- rhombohedral BaTiO3 (R3m), at p = 6 GPa: HSE03 calculated band-gap energy 3.5 eV; vs experiment: BaTiO3 (tetragonal, P4mm) at ambient pressure: band gap 3.26 eV (298 K)
- monoclinic Li2TaNbO6 (C2), uniaxially strained by +1.5% along [010]: HSE06@PBE calculated band-gap energy 5.7 eV